Computed values

Cu5O2(PO4)2 (space group P-1)
functional: r2SCAN+U
modulus of rigidity (G): 41 GPa
E: 105 GPa

Mg7Nd2 (space group R-3m)
functional: r2SCAN+rVV10
modulus of rigidity (G): 21 GPa
E: 54 GPa